Simulation summary

With r2SCAN+rVV10, we obtain for orthorhombic Sr2GaBiSb (Pmmn) a CIE 1976 lightness of 69, a CIE 1976 a* coordinate of 2, a CIE b* of 4 and a colour coordinate C* (CIELAB) of 5.

With DFT (r2SCAN), we obtain for orthorhombic TiAu4In (Pmmm) a CIE 1976 lightness of 79, a CIE 1976 a* coordinate of 4, a CIE b* of -3 and a colour coordinate C* (CIELAB) of 5.

Calculations on Ta4GeSi (P4/mcc) with DFT (r2SCAN) yield a CIE 1976 lightness of 77, a CIE 1976 a* coordinate of -1, a CIE b* of 0.00 and a colour coordinate C* (CIELAB) of 1.

Calculations on orthorhombic Hf5Ru6Sb (Immm) with DFT (r2SCAN) yield a CIE 1976 lightness of 75, a CIE 1976 a* coordinate of 0.00, a CIE b* of 1 and a colour coordinate C* (CIELAB) of 1.

Calculations on monoclinic Zr2In (C2/m) with DFT (r2SCAN) yield a CIE 1976 lightness of 79, a CIE 1976 a* coordinate of 0.00, a CIE b* of -1 and a colour coordinate C* (CIELAB) of 2.

Calculations on tetragonal TiNbAl2 (P4/mmm) with DFT (r2SCAN) yield a CIE 1976 lightness of 76, a CIE 1976 a* coordinate of 1, a CIE b* of 1 and a colour coordinate C* (CIELAB) of 1.

Calculations on cubic Zr2FeCo (Fm-3m) with DFT (r2SCAN) yield a CIE 1976 lightness of 77, a CIE 1976 a* coordinate of 1, a CIE b* of 1 and a colour coordinate C* (CIELAB) of 2.

With DFT (r2SCAN), we obtain for hexagonal CaRh3Zn2 (P6/mmm) a CIE 1976 lightness of 86, a CIE 1976 a* coordinate of -1, a CIE b* of 7 and a colour coordinate C* (CIELAB) of 7.

Calculations on monoclinic Y3Pt4Ga7 (C2/m) with DFT (r2SCAN) yield a CIE 1976 lightness of 82, a CIE 1976 a* coordinate of -1, a CIE b* of 5 and a colour coordinate C* (CIELAB) of 5.

With DFT (r2SCAN), we obtain for tetragonal SmRh2Si2 (I4/mmm) a CIE 1976 lightness of 78, a CIE 1976 a* coordinate of -4, a CIE b* of 15 and a colour coordinate C* (CIELAB) of 15.

Calculations on La2Au4Zn3Sn (P-4m2) with DFT (r2SCAN) yield a CIE 1976 lightness of 83, a CIE 1976 a* coordinate of 1, a CIE b* of 13 and a colour coordinate C* (CIELAB) of 13.

With DFT (r2SCAN), we obtain for Y6RuRh5 (Cmmm) a CIE 1976 lightness of 72, a CIE 1976 a* coordinate of 6, a CIE b* of 11 and a colour coordinate C* (CIELAB) of 12.

With DFT (r2SCAN), we obtain for orthorhombic Y4Pt3Au (Pmm2) a CIE 1976 lightness of 71, a CIE 1976 a* coordinate of 0.00, a CIE b* of -3 and a colour coordinate C* (CIELAB) of 3.

Calculations on Ta2MnRh (P4/mmm) with DFT (r2SCAN) yield a CIE 1976 lightness of 80, a CIE 1976 a* coordinate of 0.00, a CIE b* of 0.00 and a colour coordinate C* (CIELAB) of 0.00.

With DFT (r2SCAN), we obtain for trigonal Ti6NbMo2 (P-3m1) a CIE 1976 lightness of 80, a CIE 1976 a* coordinate of 2, a CIE b* of 4 and a colour coordinate C* (CIELAB) of 4.

With DFT (r2SCAN), we obtain for Sc3Pd5In (P63/mcm) a CIE 1976 lightness of 73, a CIE 1976 a* coordinate of 7, a CIE b* of 3 and a colour coordinate C* (CIELAB) of 7.

Calculations on tetragonal Sr2Pt3AuSn4 (P-4m2) with DFT (r2SCAN) yield a CIE 1976 lightness of 84, a CIE 1976 a* coordinate of -3, a CIE b* of 10 and a colour coordinate C* (CIELAB) of 10.

With DFT (r2SCAN), we obtain for tetragonal TiV (P4/nmm) a CIE 1976 lightness of 75, a CIE 1976 a* coordinate of -1, a CIE b* of 1 and a colour coordinate C* (CIELAB) of 2.

With r2SCAN+rVV10, we obtain for trigonal Sr9Sb3N2 (P-3m1) a CIE 1976 lightness of 54, a CIE 1976 a* coordinate of -4, a CIE b* of -15 and a colour coordinate C* (CIELAB) of 16.

With DFT (r2SCAN), we obtain for orthorhombic Zr2Ni3Al5 (Cmc21) a CIE 1976 lightness of 77, a CIE 1976 a* coordinate of 1, a CIE b* of 5 and a colour coordinate C* (CIELAB) of 5.

With DFT (r2SCAN), we obtain for tetragonal NbCuZn (I4mm) a CIE 1976 lightness of 72, a CIE 1976 a* coordinate of -1, a CIE b* of -9 and a colour coordinate C* (CIELAB) of 9.

With DFT (r2SCAN), we obtain for orthorhombic PdPt6Ge (Fmmm) a CIE 1976 lightness of 86, a CIE 1976 a* coordinate of 0.00, a CIE b* of 5 and a colour coordinate C* (CIELAB) of 5.

With DFT (r2SCAN), we obtain for tetragonal NiSn4 (P4/mmm) a CIE 1976 lightness of 87, a CIE 1976 a* coordinate of 2, a CIE b* of 2 and a colour coordinate C* (CIELAB) of 2.

Calculations on tetragonal Ba2AuZn7 (P-4m2) with DFT (r2SCAN) yield a CIE 1976 lightness of 86, a CIE 1976 a* coordinate of 1, a CIE b* of 4 and a colour coordinate C* (CIELAB) of 4.